First-principles data

## Cl₆NaRb₂Tm (Fm-3m, #225)
r2SCAN+rVV10 shifted to the HSE06 gap results
energy at which direct absorption first reaches 10 per micrometre: 6.94 eV
direct optical absorption coefficient α at λ = 589 nm: 0.00 per μm
photovoltaic efficiency limit of a 0.5 μm film from direct optical transitions: 0.0 %